Computed values

compound; space group; case; theory; average nearest-neighbour interatomic distance [Å]; slab thickness d between the centres of the outermost atoms [Å]; shortest interatomic distance d_min [Å]
monoclinic LaBiO3; P21/c; (010) slab, 9.5 Å thick film; GGA-PBEsol; 2.253; 7.358; 2.094
hexagonal Sc3Zn4Si2; P-62m; (10-10) slab, 11.1 Å thick film; r²SCAN; 2.597; 10.18; 2.490
monoclinic SrGeV2O8; C2/m; (100) slab, 4.2 Å thick film; HSE; 1.756; 2.819; 1.604
hexagonal VNiGa; P-6m2; (11-20) slab, 10.1 Å thick film; r²SCAN; 2.433; 8.579; 2.283
hexagonal ordered Sc2In0.5Al0.5; P-6m2; (11-20) slab, 4.9 Å thick film; r²SCAN; 2.946; 3.162; 2.913
RuRh4Al5; P4/mmm; (101) surface, 5.8 Å film; r²SCAN; 2.438; 5.177; 2.419
orthorhombic V4Ni2P3; Amm2; (010) slab, 10.5 Å thick film; GGA-PBEsol; 2.288; 8.998; 2.180
orthorhombic PdZn5; Cmmm; (010) slab, 5.8 Å thick film; r²SCAN; 2.680; 3.885; 2.680
orthorhombic Sc3NiCu2; Cmmm; (010) slab, 13.4 Å thick film; r²SCAN; 2.655; 11.27; 2.600
hexagonal Ba4IrCuZn2; P-6m2; (11-20) slab, 11.1 Å thick film; r²SCAN; 2.844; 9.168; 2.443
hexagonal LaAg2Sn; P63/mmc; (11-20) slab, 11.9 Å thick film; r²SCAN; 2.953; 9.791; 2.852
NbFe4B2; Cmmm; (100) surface, 5.0 Å film; GGA-PBEsol; 2.039; 3.591; 1.719